First-principles data

According to HSE06, a silicon dangling bond bonded to three N with B substituted for the silicon atom, near the interface of Si3N4 on the polar faces of Al0.25Ga0.75N (N-face (000-1) Al0.25Ga0.75N/a-Si3N4 interface 2, 1.0 Å into the Si3N4) (remark: one site in one model; not checked against measurements) has a passivation reaction energy (negative if exothermic) exchanging atoms with α-rhombohedral B and Si (Fermi level at mid-gap of Al0.25Ga0.75N) of 0.51 eV. At the r²SCAN level, an undercoordinated Si site (one dangling bond, three bonds to Si) occupied by B instead of Si near the interface between a film of Si2N2O and its Si(001) substrate (1.0 Å from interface 2 on the Si side) (remark: one site in one model; not checked against measurements) shows a passivation reaction energy (negative if exothermic) exchanging atoms with α-rhombohedral B and Si (Fermi level at mid-gap of Si) of 0.91 eV.